DFT results

Compound & System & Functional & Remark & Separation between the In under attack and the departing O [Å] & In–N distance (attacked atom to the molecule's N) [Å] & Distance between the N of the molecule and the transferred H [Å] & Internuclear distance r from the migrating H to the leaving-group O [Å] \\
\hline
amorphous phase of In$_2$O$_3$ & reaction In-O + NH3 → In-NH2 + H-O of one molecule with one In-O bond, at one 2.15 Å bond picked as typical, with the attacked In bonded to 5 O, and the leaving O to 4 In at angles of 99°, 102° and 107° to the bond, with the molecule beside it, before it reacts & r²SCAN+rVV10 & a learned potential made the glass; other bonds change too & 2.07 & 3.08 & 1.08 & 1.42 \\